DFT results

crystal	symmetry	system	theory	remark	result
rhombohedral Si$_{9}$C	R3m	-	LDA	-	ΔH$_{f}$ 0.2 eV atom⁻¹
hexagonal HfAgNiAl	P6$_{3}$mc	-	HSE12s	-	cell volume per atom 16 A^3/atom
monoclinic ordered In$_{0.5}$Ga$_{0.5}$Br$_{3}$	C2	-	PET-MAD-S 1.6+D3(BJ) (machine-learned potential)	-	ΔH$_{f}$ -1.2 eV atom⁻¹
TaO	P4/nmm	-1.2% uniaxial strain along [001]	LDA	-	electronic density of states near the Fermi level (within about 0.2 eV) 0.580 states/eV per atom; avg. Fermi velocity v$_{F}$ 4.459 10⁵ m/s; strain energy per atom 1.629 meV per atom; uniaxial normal stress (compression negative) -4.061 GPa
hexagonal LaC$_{8}$	P6/mmm	-	HSE06	-	electronic density of states near the Fermi level (within about 0.2 eV) 0.146 states/eV per atom
trigonal NbTi$_{5}$C$_{6}$	P$\bar{3}$m1	-	PET-MAD-S 1.6 (machine-learned potential)	-	ΔH$_{f}$ -1.0 eV atom⁻¹
orthorhombic KCaI$_{2}$Br	Cmcm	-	mBEEF	-	excess enthalpy over a mechanical mixture of Cmcm KCaBr$_{3}$ and Cmcm KCaI$_{3}$ -2.873 meV per atom
trigonal Mn$_{2}$CoNi$_{9}$	P$\bar{3}$m1	-	HSE06	-	electronic density of states near the Fermi level (within about 0.4 eV) 0.267 states/eV per atom; electron spin polarization in an energy window around E$_{F}$ -19.30 %; largest on-site spin moment 3.945 μ_B
trigonal BaSbAsO$_{6}$	P312	at 16 GPa	HSE06	-	calculated band gap E$_{g}$ 5.7 eV
orthorhombic Al$_{2}$ZrO$_{5}$	Cmcm	(001) biaxial strain, ε = -0.5%	HSE06	-	calculated band gap E$_{g}$ 6.5 eV
LiCuSc2Te4	I-42m	-	optB88-vdW	without LO-TO splitting	highest Γ-point phonon frequency 299 cm⁻¹
monoclinic MnFeIr$_{6}$Al$_{4}$	C2/m	-	r2SCAN	-	cell volume per atom 14 A^3/atom